First-principles data

formula; space group; method; electron-phonon coupling parameter λel-ph
titanium phosphide; P63/mmc; linear response in PBEsol; 0.35
palladium diselenide; Pnnm; linear response in PBEsol; 0.84
calcium lanthanum hydride (CaLa3H2); R-3m; linear response in PBEsol; 0.97
LiTi2Mo intermetallic; Fm-3m; linear response in PBEsol; 0.42
ScAg2Al; Fm-3m; linear response in PBEsol; 0.34
Lu2RhIr intermetallic; Fm-3m; linear response in PBEsol; 0.07
calcium copper silicide (CaCuSi); P-6m2; linear response in PBEsol; 0.67
Ti2Mo; P-3m1; linear response in PBEsol; 0.88
B33 HfPt; Cmcm; linear response in r²SCAN; 0.30
calcium ruthenium arsenide (CaRu2As2); I4/mmm; linear response in PBEsol; 0.25
SrAl2; Imma; linear response in PBEsol; 0.18
La2ThIn intermetallic; P4/mmm; linear response in PBEsol; 1.39
ZnInGa3 intermetallic; I4mm; linear response in PBEsol; 0.94
Ba2Au2GeSi; P-6m2; linear response in PBEsol; 0.92
MgCu2-type SrPt2; -; linear response in PBEsol; 0.50
calcium diazenide; I4/mmm; linear response in PBEsol; 0.43
BaPd2As4; I4/mmm; linear response in PBEsol; 0.68
hafnium titanium nitride (HfTiN2); I41/amd; linear response in PBEsol; 0.82
magnesium rhodium antimonide (MgRhSb); F-43m; linear response in PBEsol; 0.47
hafnium niobium hydride (Hf3Nb3H); Pmm2; linear response in PBEsol; 1.24
SrN2; I4/mmm; linear response in PBEsol; 0.31
Lu2RuZn intermetallic; P4/mmm; linear response in PBEsol; 0.38
Th3ScPb3Bi intermetallic; R3m; linear response in PBEsol; 0.13
scandium molybdenum gallium boride (ScMo2GaB4); P-6m2; linear response in PBEsol; 0.25